We ran r²SCAN on boron-doped Si3Ge (P-4m2) containing 1.9×10²⁰ cm⁻³ of substitutional B_Si (0.521% of that sublattice) (ordered alloy, periodic charge-neutral dopants, site bordering 4 Si, lattice of the undoped alloy from r2SCAN, site point group -42m, no spin-orbit coupling) (remark: not checked against measurements; another form is close in energy, and other methods may prefer it) and found that its E_V − E_F (undoped host with the same number of holes in jellium) is 0.124 eV.
When bulk SiGe (F-43m) in which 3.12% of the silicon sites are occupied by zinc (impurity density 7.3×10²⁰ cm⁻³) (ordered alloy, periodic dopants in charge state q = 0, undoped lattice parameters from r2SCAN, w/o SOC) is calculated with r²SCAN (remark: not checked against measurements), the E_V − E_F (undoped host with the same number of holes in jellium) is 0.447 eV.
We ran TASK on r2SCAN geometries on Si (Fd-3m) with In on 0.781% of the Si sites (3.9×10²⁰ cm⁻³) (periodic array of neutral dopants, at the undoped r2SCAN lattice, no spin-orbit coupling) (remark: not checked against measurements) and found that its Fermi level position below the VBM in a rigid-band model of the undoped host with the same number of holes is 0.187 eV and its DOS at the Fermi level in the rigid-band approximation (undoped host, same hole density) is 3.2e+21 per eV per cm³.
When As-doped 2H-MoS2 (P63/mmc) with 1.56% of S sites substituted (5.8×10²⁰ cm⁻³) (bulk layered host at its undoped r2SCAN+rVV10 lattice constants, regularly spaced neutral dopants, without spin-orbit effects) is calculated with LAK on r2SCAN+rVV10 geometries (remark: not checked against measurements), the E_V − E_F is 0.299 eV and the energy difference between the conduction band edge and the Fermi level (E_c − E_F) is 1.334 eV.
We ran HSE06 on r2SCAN geometries on Mg-doped GaAlAs2 (P-4m2, 1.4×10²¹ cm⁻³, 12.5% of Ga sites substituted) (ordered alloy, periodic dopants in charge state q = 0, undoped lattice parameters from r2SCAN, w/o SOC) (remark: not checked against measurements) and found that its Fermi level position below the VBM in a rigid-band model of the undoped host with the same number of holes is 0.292 eV and its DOS at the Fermi level in the rigid-band approximation (undoped host, same hole density) is 7.4e+21 per eV per cm³.
When zinc-doped GaAlAs2 (P-4m2) containing 6.8×10²⁰ cm⁻³ of substitutional Zn_Ga (6.25% of that sublattice) (ordered alloy, periodic dopants in charge state q = 0, undoped lattice parameters from r2SCAN, w/o SOC) is calculated with TASK on r2SCAN geometries (remark: not checked against measurements), the Fermi level position below the VBM in a rigid-band model of the undoped host with the same number of holes is 0.192 eV and the DOS at the Fermi level in the rigid-band approximation (undoped host, same hole density) is 5.7e+21 per eV per cm³.
When Mg-substituted AlP (F-43m, Al-site dopant fraction 6.25%, dopant concentration 1.5×10²¹ cm⁻³) (periodically doped with neutral impurities, r2SCAN cell parameters from before doping, excluding SOC) is calculated with HSE06 on r2SCAN geometries (remark: not checked against measurements), the E_V − E_F is 0.172 eV and the energy difference between the conduction band edge and the Fermi level (E_c − E_F) is 2.402 eV.
We ran LAK on r2SCAN geometries on beryllium-doped InAlP2 (P-4m2) containing 3.4×10²⁰ cm⁻³ of substitutional Be_In (3.12% of that sublattice) (ordered alloy, periodic dopants in charge state q = 0, undoped lattice parameters from r2SCAN, w/o SOC) (remark: not checked against measurements) and found that its Fermi level position below the VBM in a rigid-band model of the undoped host with the same number of holes is 0.142 eV and its DOS at the Fermi level in the rigid-band approximation (undoped host, same hole density) is 4.5e+21 per eV per cm³.
When AlAs (F-43m) with Zn on 3.12% of the Al sites (6.8×10²⁰ cm⁻³) (periodic array of neutral dopants, at the undoped r2SCAN lattice, no spin-orbit coupling) is calculated with HSE06 on r2SCAN geometries (remark: not checked against measurements), the E_V − E_F is 0.141 eV and the energy difference between the conduction band edge and the Fermi level (E_c − E_F) is 2.164 eV.
We ran LAK on r2SCAN geometries on InAlP2 (P-4m2) with Zn on 6.25% of the Al sites (6.8×10²⁰ cm⁻³) (ordered alloy, periodic array of neutral dopants, at the undoped r2SCAN lattice, no spin-orbit coupling) (remark: not checked against measurements) and found that its E_V − E_F is 0.177 eV and its energy difference between the conduction band edge and the Fermi level (E_c − E_F) is 2.482 eV.
When 2H-WSe2 (P63/mmc) with Sb on 2.08% of the Se sites (6.7×10²⁰ cm⁻³) (bulk layered crystal, periodic array of neutral dopants, at the undoped r2SCAN+rVV10 lattice, no spin-orbit coupling) is calculated with HSE06 on r2SCAN+rVV10 geometries (remark: not checked against measurements; the sampled k-points may miss some valleys), the E_V − E_F (undoped host with the same number of holes in jellium) is 0.310 eV.
When γ-InSe (R3m) with 6.25 % of the Se atoms substituted by As, i.e. 1.1×10²¹ As per cm³ (bulk layered host, neutral dopants in periodic supercell geometry at the site neighboring 3 In (bottom half of the layer in z), lattice held at undoped r2SCAN+rVV10 values, site sym. 3m, w/o SOC) is calculated with HSE06 on r2SCAN+rVV10 geometries (remark: not checked against measurements; another form is close in energy, and other methods may prefer it), the Fermi level position below the VBM in a rigid-band model of the undoped host with the same number of holes is 0.481 eV and the DOS at the Fermi level in the rigid-band approximation (undoped host, same hole density) is 3.9e+21 per eV per cm³.
When bulk GaP (F-43m) in which 3.12% of the phosphorus sites are occupied by germanium (impurity density 7.7×10²⁰ cm⁻³) (periodically doped with neutral impurities, r2SCAN cell parameters from before doping, excluding SOC) is calculated with r²SCAN (remark: not checked against measurements), the E_V − E_F (undoped host with the same number of holes in jellium) is 0.215 eV.
We ran TASK on r2SCAN geometries on Be-doped Ge (Fd-3m, 3.4×10²⁰ cm⁻³, 0.781 at.% substitutional Be) (non-SOC calculation, ordered array of neutral impurities, host at its undoped r2SCAN lattice constants, conduction band edge defined at L) (remark: not checked against measurements) and found that its Fermi level position below the VBM in a rigid-band model of the undoped host with the same number of holes is 0.361 eV and its DOS at the Fermi level in the rigid-band approximation (undoped host, same hole density) is 3.1e+21 per eV per cm³.